- NaMgIn2Br5 (Cmc21): r2SCAN+rVV10 Bader partial charge averaged over Na sites 0.86 e, Bader partial charge averaged over Mg sites 1.72 e, Bader partial charge averaged over In sites 0.74 e, Bader partial charge averaged over Br sites -0.81 e
- Fe2Pd5Cu (I4/mmm): r²SCAN average Bader volume per Fe atom 10.8 Å3, average Bader volume per Pd atom 15.7 Å3, average Bader volume per Cu atom 11.8 Å3